Calculated properties

Compound & Case & Theory & Remark & Energy of mixing from TiS2 and TiSe2 as such sheets [meV/atom] \\
\hline
Ti₂Se₃S & two-dimensional (2D) nanosheet & PBE & doubtful: the cell and its end members may not have kept one structure & -3.905 \\
Ti₂SeS₃ & two-dimensional (2D) nanosheet & GFN1-xTB (tight binding) & doubtful: the cell and its end members may not have kept one structure & -11.53 \\